Computed values

Q: What does r2SCAN+rVV10 give for Al2CrSe2S2 (C2/m)?
A: The theoretical density is 3.45 g/cm3, the energy above the convex hull of competing phases is 67 meV per atom and the cohesive energy is 4.24 eV atom⁻¹.

When Ge3N4 (rhombohedral, R-3) is measured, the density is 5.25 g/cm³ (pycnometry).
Q: What does DFT-r2SCAN give for cubic Ge₃N₄ (I4̄3d)?
A: The theoretical density is 5.77 g/cm3, the energy above the convex hull of competing phases is 58 meV per atom and the cohesive energy is 4.50 eV atom⁻¹.